* Y4CuIn (space group P2_1/m): r2SCAN ε_1 at 633 nm -1.8, imaginary part of the relative permittivity at 633 nm 17
* C18H14MnN8O4 (space group P-1): r2SCAN+rVV10 number of 3d electrons per manganese atom in filled states 5.2, occupied Mn 3d band center relative to the valence band maximum -1.71 eV, number of 2p electrons per carbon atom in filled states 2.5, occupied C 2p band center relative to the valence band maximum -6.09 eV, number of 2p electrons per oxygen atom in filled states 4.6, occupied O 2p band center relative to the valence band maximum -5.54 eV
* ordered Hf0.75Zr0.25As0.5P0.5 (space group P3m1): r2SCAN average Bader charge of Hf 1.73 e, average Bader charge of Zr 1.67 e, average Bader charge of As -1.51 e, average Bader charge of P -1.92 e
* PbSn5Cl12 (space group C2/m): r2SCAN+rVV10 nearest-neighbour bond length d(Sn–Cl) 2.86 angstrom, nearest-neighbour bond length d(Pb–Cl) 2.90 angstrom
* SiSe2 (space group P21/c): r2SCAN+rVV10 Pugh's ratio B/G 1.86, longitudinal sound velocity v_L 2.63 km s⁻¹, transverse sound velocity 1.47 km s⁻¹, average elastic wave velocity v_m 1.64 km s⁻¹, Debye temperature T_D 163 K, minimum lattice contribution to the thermal conductivity 0.34 W/mK
* ZnHf3N2 (space group P63/mmc): r2SCAN (remark: metallic, and in good metals electrons carry most of the heat) Pugh's ratio B/G 1.85, longitudinal sound velocity v_L 5.05 km s⁻¹, transverse sound velocity 2.83 km s⁻¹, average elastic wave velocity v_m 3.15 km s⁻¹, Debye temperature T_D 387 K, minimum lattice contribution to the thermal conductivity 1.0 W/mK
* ordered Sc3GeTe0.5S1.5 (space group C2/m): r2SCAN EFG tensor eigenvalue V_zz for Ge -1.25 ×10²¹ V/m², electric field gradient asymmetry η at the germanium nucleus 0.36, absolute value of the nuclear quadrupole coupling constant of germanium 5.93 MHz, highest Ge NQR frequency 0.978 MHz, EFG tensor eigenvalue V_zz for Te 3.20 ×10²¹ V/m², electric field gradient asymmetry η at the tellurium nucleus 0.08
* CsMgCo2Br8 (space group P-1): r2SCAN+U+rVV10 average Bader charge of Cs 0.86 e, average Bader charge of Mg 1.72 e, average Bader charge of Co 1.11 e, average Bader charge of Br -0.60 e